Computed values

Crystal	Case	Method	Remark	Result
reaction Ir(acac)(CO)2* → Ir(acac)(CO)* + CO* on Si-terminated IrSi(011) (axes b < a < c)	acac: acetylacetonate	r²SCAN+rVV10//rev-vdW-DF2	this method puts whole depositions too far uphill	reaction energy at infinite separation of the adsorbed species -1.09 eV
conversion of Al(N(CH3)2)3* and RhCl(CO)2* into Al(N(CH3)2)3Cl* and Rh(CO)2* on aluminum/rhodium-terminated RhAl(110)	-	rev-vdW-DF2	this method puts whole depositions too far uphill	reaction energy at infinite separation of the adsorbed species -0.52 eV
amorphous Si3N4 with surface densities of 4.3 NH2 and 4.3 NH per nm²	reaction N-H* + Ru(tmm)(CO)3 → N-Ru(CO)3(tmm·H)* (Ru(tmm)(CO)3 = tricarbonyl(trimethylenemethane)ruthenium) at a full inhibitor layer of trichloro(propyl)silane (bound by Si(nPr)Cl3 + H* → SiC3H7Cl2* + HCl; 2.6 per nm²), simulation cell cross-section 1.16 nm²	r²SCAN+rVV10	not checked against measurements; its edge-sharing tetrahedra may be unusually reactive; one patch of a glass that a learned potential made; the slab has a lower form	reaction energy from the separated reactants to the adsorbed products 2.15 eV
the reaction ring-C5* → CCCCC* on Rh(211)	ring-C5: a ring of bare carbon atoms	optB88-vdW//rev-vdW-DF2	not checked against measurements; the surface itself rearranges	reaction energy at infinite separation of the adsorbed species -1.33 eV
*NH2NH → *NH2N + *H over Mo(321)	-	RPBE//rev-vdW-DF2	not checked against measurements	reaction energy at infinite separation of the adsorbed species -0.60 eV
CH3CH(CH3)CH3* → CH3CH(CH2)CH3* + H* on the Al-terminated Al3Ta(110) surface	-	RPBE//rev-vdW-DF2	not checked against measurements	reaction energy at infinite separation of the adsorbed species 0.73 eV
AlN(0001), with NH2 on three in four of the top Al atoms and NH3 on the rest	reaction N-H* + Ru(C6H6)(chd) → N-Ru(C6H6)(chd·H)* (Ru(C6H6)(chd) = (benzene)(1,3-cyclohexadiene)ruthenium), 1.00 nm² cell	ωB97M-V//r²SCAN+rVV10	not checked against measurements; includes a surface proton's move; the polar slab has an unscreened field	reaction energy with the products still adsorbed and the surface annealed, referenced to the separated reactants 0.66 eV
reaction SiN(C(CH3)(NCH3))(CH3)* → Me-amd* + Si* on Sc/Si-terminated ScSi(010) (axes c < a < b)	Me-amd: N,N'-dimethylacetamidinate	optB88-vdW//rev-vdW-DF2	not checked against measurements; the program warned about an electronic state	reaction energy at infinite separation of the adsorbed species -1.13 eV
otherwise clean Ge(001)-2×1, strained by +1.5% in its plane	reaction SiH2* → SiH* + H* (decomposition of an adsorbed fragment; the group's H moves to a surface Ge atom that is two bonds from its site) bridging the two atoms of one dimer (Ge and Ge), 2.64 nm² cell	rev-vdW-DF2//r²SCAN+rVV10	not checked against measurements	energy change of the reaction 0.23 eV
otherwise clean Si0.75Ge0.25(001)-2x1	reaction H* + H* → H2(g) (recombinative desorption) at the two atoms of one dimer (Si-H and Si-H), periodic surface cell, 2.41 nm²	r²SCAN+rVV10	not checked against measurements; one random arrangement of the alloy	reaction energy ΔEr to the isolated products 2.04 eV; pre-desorption reaction energy (to adsorbed products) 1.99 eV; E_des of the gaseous product 0.05 eV
reaction NH* + O* → OH* + N* on Si-terminated C54-TiSi2(111)	-	RPBE//rev-vdW-DF2	not checked against measurements	reaction energy at infinite separation of the adsorbed species 0.39 eV
clean GaN (11-20)	reaction In (adatom) + Ga (top layer) → In (top layer) + Ga (adatom) (an adatom's exchange into the top layer), periodic surface cell, 1.14 nm²	HSE06-D3(BJ)//r²SCAN+rVV10	not checked against measurements	energy change of the reaction 1.34 eV
dissociation step *Ir(PF3)2 → *Ir(PF3) + *PF3 on the (110) facet of IrAl terminated by both Al and Ir	-	rev-vdW-DF2	this method puts whole depositions too far uphill	reaction energy at infinite separation of the adsorbed species 0.10 eV
amorphous Al2O3 with 7.2 OH/nm²	reaction O-H* + SiHCl3 → O-SiHCl2* + HCl, simulation cell cross-section 1.11 nm²	ωB97M-V//r²SCAN+rVV10	not checked against measurements; one patch of a glass that a learned potential made; other bonds change too; the slab has a lower form	reaction energy from the separated reactants to the adsorbed products -1.51 eV; ΔE, separated reactants → separated products -1.07 eV; product desorption energy 0.44 eV
ZnF_ads + H_ads → Zn_ads + HF_ads on the (111) surface of iridium	-	r²SCAN+rVV10//rev-vdW-DF2	this method puts whole depositions too far uphill	reaction energy at infinite separation of the adsorbed species 1.03 eV
a-Hf2Si2O5N2	reaction Hf-N + NH3 → Hf-NH2 + H-N of one molecule with one Hf-N bond, for one representative 2.33 Å Hf–N bond, attacked Hf coordinated by 6 O and 1 N, leaving N by 1 Si and 3 Hf, at 90°, 101° and 114° to the breaking bond	r²SCAN on r²SCAN+rVV10 geometries	the same calculation in r2SCAN+rVV10 missed its lab check on reaction energies; a learned potential made the glass; other bonds change too; the search is unsure in glasses with a metal; includes a lasting rearrangement of the glass	reaction energy relative to the gas-phase molecule and the pristine glass (negative = exothermic) 0.53 eV